First-principles data

formula & space group & system & method & remark & result \\
\hline
HfWNbC$_3$ & No. 164 & at a pressure of 15 GPa & DFT-PBE & - & density of states within about 0.4 eV of the Fermi level 0.335 states/eV per atom \\
NbMoAl$_{10}$ & No. 148 & -2% uniaxial deformation along [0001] & DFT-r2SCAN & - & density of states within about 0.4 eV of the Fermi level 0.191 states/eV per atom \\
Li$_4$GaBSb$_2$ & No. 166 & at a pressure of 1.5 GPa & r²SCAN+SOC & - & density of states within about 0.4 eV of the Fermi level 0.193 states/eV per atom \\
Zr$_3$NbTi$_4$Si$_8$ & No. 25 & (010) plane strained biaxially by +1.6% & DFT-PBE & - & density of states within about 0.4 eV of the Fermi level 0.598 states/eV per atom; energy relative to the unstrained cell 3.132 meV/atom; mean in-plane stress, positive in tension 2.040 GPa \\
SnMoSe$_4$ & No. 164 & - & DFT (LDA) & - & density of states within about 0.4 eV of the Fermi level 0.296 states/eV per atom \\
Mo4AlC3 & P63/mmc & +1.5% uniaxial strain along [11-20] & DFT-r2SCAN & - & density of states within about 0.4 eV of the Fermi level 0.602 states/eV per atom; energy relative to the unstrained cell 1.945 meV/atom; uniaxial stress, positive in tension 3.544 GPa \\
Co & No. 225 & - & DFT-PBEsol & doubtful & density of states within about 0.4 eV of the Fermi level 2.179 states/eV per atom \\
Ruddlesden–Popper Sr$_3$V$_2$O$_7$ & - & - & DFT (LDA) & - & density of states within about 0.4 eV of the Fermi level 0.301 states/eV per atom \\
TiPtSi$_2$ & No. 6 & ε = +3% along [100], all other strain components zero & DFT-PBE & - & density of states within about 0.4 eV of the Fermi level 0.621 states/eV per atom \\
Co3Bi2S2 & C2/m & - & DFT-r2SCAN & - & density of states within about 0.4 eV of the Fermi level 0.550 states/eV per atom; spin polarisation near the Fermi level -19.60 %; largest spin moment on one atom 0.792 μB \\
ordered Hf$_{0.2}$Ti$_{0.8}$Se$_2$ & No. 164 & (0001) plane strained biaxially by -2.4% & optB88-vdW & - & density of states within about 0.4 eV of the Fermi level 0.279 states/eV per atom; energy relative to the unstrained cell 11.45 meV/atom; mean in-plane stress, positive in tension -3.366 GPa \\
ordered Ni$_2$Ge$_{0.25}$Si$_{0.75}$ & No. 44 & - & DFT-PBE & - & density of states within about 0.4 eV of the Fermi level 0.508 states/eV per atom \\